Calculated properties

Compound; Space group; Case; measured; Method; Remark; Result
Ba2HfSnO6; Fm-3m; -; -; a calculation of effective masses (r2SCAN on HSE06's structure, without spin-orbit coupling); -; "average hole effective mass 2.02 m_e; electron effective mass for density of states calculations 0.39 m_e; lightest principal electron mass 0.39 m_e; heaviest principal electron mass 0.39 m_e; CB to CB+1 separation ΔE at the CBM k-point 0.51 eV; density of states effective mass of holes m_dh 6.73 m_e"
intermetallic BaMn2Bi2; I4/mmm, #139; -; -; r2SCAN; -; "electron effective mass for density of states calculations 0.84 m_e; lightest principal electron mass 0.35 m_e; heaviest principal electron mass 0.75 m_e; CB to CB+1 separation ΔE at the CBM k-point 0.22 eV; density of states effective mass of holes m_dh 1.72 m_e; smallest principal effective mass of holes 0.25 m_e"
MgTaO(PO4)F2; Cmce; -; -; r2SCAN; -; "ρ 4.68 g/cm3; formation energy with respect to competing phases 106 meV per atom; cohesive energy E_c 5.91 eV atom⁻¹"
CeIr3As; P4mm; -; -; PBE; -; "ρ 14.37 g/cm3; formation energy with respect to competing phases 30 meV per atom; cohesive energy E_c 6.46 eV atom⁻¹; electronic density of states at the Fermi level N(E_F) 0.71 per eV per atom"
Th2Si(P2O7)3; P-1, #2; -; -; PBEsol; -; net spin moment 0.00 μB per atom
CaLuON; P4/mmm; -; -; a calculation of effective masses (r2SCAN on HSE06's structure, without spin-orbit coupling); -; "depth of the highest opposite-spin valence state below the valence band maximum 0.00 eV; mean m* of the heavier charge carrier (r²SCAN) 0.36 m_e"
LaSiI; P-3m1, #164; -; -; r2SCAN; -; formation enthalpy -1.27 eV atom⁻¹
magnesium scandium aluminum oxide (MgScAlO4); P21/m, #11; -; -; r2SCAN; -; net spin moment 0.00 μB per atom
Sr2(CN2)F2; P-3m1, #164; -; -; r2SCAN, of the electrons alone; -; "birefringence magnitude 0.182; optical index n 1.600"
LiZnI7; P1; -; -; HSE06; -; computed minimum direct band gap 2.11 eV
ullmannite-type PdSbS; -; -; -; PBEsol; -; "smallest principal value of the phonon-limited resistivity tensor at 300 K 53.55 μΩ·cm; resistivity anisotropy ρ_max/ρ_min 1.00; phonon contribution to the electrical resistivity at 77 K (Ziman formula) 7.83 μΩ·cm; temperature coefficient of the phonon-limited resistivity at 300 K 0.37 % per K; Drude transport lifetime τ_tr at T = 300 K 13.0 fs; ħω_p (PBEsol) 2.65 eV"
La3YC6; R3c; -; -; r2SCAN; -; net spin moment 0.00 μB per atom
lithium aluminum sulfide (LiAlS2); Pna21, #33; -; -; r2SCAN+rVV10; -; net spin moment 0.00 μB per atom
Rb2WSe4; Pnma; -; -; r2SCAN+rVV10; without LO-TO splitting; highest phonon wavenumber at q = 0 (without LO–TO splitting) 330 1/cm
magnesium hafnium nitride (MgHfN2); R-3m, #166; -; -; HSE06; -; computed E_gap 2.20 eV
MgInPS; Pmn21, #31; -; -; a calculation of effective masses (r2SCAN on HSE06's structure, without spin-orbit coupling); -; "average hole effective mass 0.34 m_e; electron effective mass for density of states calculations 0.19 m_e; lightest principal electron mass 0.16 m_e; heaviest principal electron mass 0.23 m_e; CB to CB+1 separation ΔE at the CBM k-point 0.63 eV; density of states effective mass of holes m_dh 0.82 m_e"
TlNbS2; P63/mmc; -; -; r2SCAN; -; "ρ 7.21 g/cm3; cohesive energy E_c 4.65 eV atom⁻¹; electronic density of states at the Fermi level N(E_F) 0.40 per eV per atom"
thallium telluride (TlTe2); I4/mmm, #139; -; -; r2SCAN; -; net spin moment 0.00 μB per atom
strontium bismuth niobium oxide (Sr2BiNbO6); Pc, #7; -; -; r2SCAN; -; average electron effective mass 1.07 m_e
YRhGeH; P4/nmm, #129; element: H; -; r2SCAN; -; "average H binding energy 0.73 eV atom⁻¹; volume expansion on H insertion, relative to the empty host 2.8 %; ΔE vs. competing phases (all H extracted) 68 meV per atom"
BaPtGeH; P3m1; -; -; r2SCAN; -; cell volume per atom 21.1 A^3/atom
Li6MgO4; R-3m; temperature: 300, bands: hse06, carriers: holes, doping: 19; -; phonons at Γ and the response to a field (r2SCAN); -; "static dielectric constant used in AMSET 8.0; effective polar phonon frequency in energy units 83 meV"
PbGe3Se4; P-6m2, #187; -; -; vdW-DF3-opt2; -; cell volume per atom 24.0 A^3/atom
sodium magnesium hydride (Na2MgH4); I4/mmm, #139; -; -; r2SCAN+rVV10; -; cell volume per atom 12.0 A^3/atom
magnesium zirconium nitride (MgZr2N3); C2/m, #12; -; -; PBEsol; -; formation enthalpy -1.64 eV atom⁻¹
intermetallic NaCdBi; Pnma, #62; -; -; r2SCAN+rVV10; -; localized surface plasmon resonance quality factor −ε_1/ε_2 at 250 nm 0.81
titanium aluminum carbide (TiAl4C4); R-3m, #166; -; -; r2SCAN; -; "ρ 3.61 g/cm3; formation energy with respect to competing phases 235 meV per atom; cohesive energy E_c 5.66 eV atom⁻¹; electronic density of states at the Fermi level N(E_F) 0.10 per eV per atom"
MgGeP2; I-42d, #122; -; MgGeP2 (sphalerite, F-43m): band gap 2.0 eV; HSE06; -; computed E_gap 2.10 eV
Ni2P3S; P21, #4; -; -; r2SCAN; -; computed E_gap 0.00 eV
Sb3AsO2S4; P1, #1; -; -; DD-r2SCANH with spin-orbit coupling; -; difference between the lowest direct and fundamental band gaps (E_dir − E_g) in DD-r2SCANH 0.18 eV
Zr(SeO3)2; P21, #4; -; -; r2SCAN; -; cell volume per atom 16.1 A^3/atom
radium yttrium bismuth oxide (Ra2YBiO6); Fm-3m, #225; -; -; r2SCAN; -; net spin moment 0.00 μB per atom